{"compound": "hexagonal Sc5GaN6", "space_group": "#187", "method": "PBEsol", "electron effective mass m* [m_0]": 0.51}
{"compound": "Fe3Pt2", "space_group": "P4/mmm", "method": "WC", "density of states within about 0.2 eV of the Fermi energy [states/eV per atom]": 0.734, "spin polarization ratio near the Fermi energy [%]": -36.53, "largest on-site spin moment [μ_B]": 2.988}
{"compound": "trigonal Al2NP", "space_group": "#156", "system": "+2.4% biaxial strain in the (0001) plane, other dimensions held", "method": "PET-OMat-S (machine-learned potential)", "remark": "without LO-TO splitting", "highest Γ-point phonon frequency [cm^-1]": 608}
{"compound": "tetragonal MoTiN2", "space_group": "#123", "method": "MACE-MPA-0 (machine-learned potential)", "volume [A^3/atom]": 10}